First-principles data

Q: What does LDA give for a 5-layer stack of WSe2 in AbA BcB CaC BcB CbC stacking (stacking listed bottom to top, anions in uppercase) (remark: not checked against measurements)?
A: The valence-band maximum (VBM) vs. vacuum above the slab is -5.040 eV and the E_C − E_vac,top is -4.076 eV.